Computed values

We ran r2SCAN on K2SnF4 (space group Cc) and found that its incompressibility is 23 GPa. We ran HSE06 on BiScO4 (space group P2/c) and found that its calculated electronic band gap is 2.7 eV. When KTlYInSe4 (space group P2/m) is calculated with r2SCAN, the modulus of elasticity in shear is 22 GPa and the Young's modulus of elasticity is 57 GPa. We ran r2SCAN on NaBa3CaSiS4 (space group I-4) and found that its net magnetization is 0.0 μ_B/atom. When Co2GeAs (space group Pmn2_1) is calculated with r2SCAN, the ρ is 8.52 g/cm3, the formation energy with respect to competing phases is -11 meV per atom, the crystal binding energy relative to isolated atoms is 4.22 eV atom⁻¹ and the density of states at the Fermi level is 0.21 per eV per atom. When the (131) surface of Sc3SiSe2 (space group C2/c) is calculated with r²SCAN+rVV10, the surface energy γ is 0.8 J m⁻². When the (110) surface of ZnNiBr4 (space group Cmcm) (slab: large) is calculated with the study of adsorption in HSE06+D4 (starting from r²SCAN+rVV10's structures), the CO adsorption energy (HSE06+D4) is -0.10 eV. When MgMo6Se8 (space group P-1) is calculated with r2SCAN, the modulus of elasticity in shear is 23 GPa and the Young's modulus of elasticity is 61 GPa. We ran r²SCAN+rVV10 on TlCaF5·H2O (space group Cm) and found that its incompressibility is 33 GPa. When RaSi2S5 (space group I-42d) is calculated with r2SCAN, the incompressibility is 31 GPa. We ran r2SCAN on sodium hafnate (Na2HfO3) (space group C2/m) and found that its net magnetization is 0.0 μ_B/atom. When Ti2Ta4C5 (space group C2/m) is calculated with r2SCAN, the mean atomic volume is 12 A^3/atom.